otherwise clean germanium(001)-2×1, strained by −1.5% in-plane, reaction GeH3* → GeH2* + H* (decomposition of an adsorbed fragment; the group's H moves to a surface Ge atom that is three or more bonds from its site) at the two atoms of one dimer (Ge-GeH3 and Ge-H), 2.48 nm² cell | r²SCAN+rVV10 | R(H-Ge) in the transition-state geometry, new bond 1.63 angstrom | d(Ge–H) at the TS (bond cleaved) 2.43 angstrom | lower bound on the imaginary vibrational wavenumber of the transition state 239 cm⁻¹
otherwise clean Si(001)-2×1, with its top layer of Ge, reaction CH2* → CH* + H* (decomposition of an adsorbed fragment; the group's H moves to a surface Ge atom that is three or more bonds from its site) bridging neighbouring atoms of two dimers in one row (Ge and Ge), 2.36 nm² cell | r²SCAN+rVV10 (remark: the surface rearranged as it relaxed) | saddle-point distance R(H···Ge) of the bond formed in the reaction 1.67 angstrom | TS bond length of the scissile C-H bond 2.10 angstrom | lower bound for the imaginary frequency ν‡ at the saddle point 700 cm⁻¹